[SevenNet-0 (machine-learned potential)] Ca₅Ge₃H [I4/mcm], neutral H vacancy, 36-atom supercell, elemental reference states: formation energy = 0.86 eV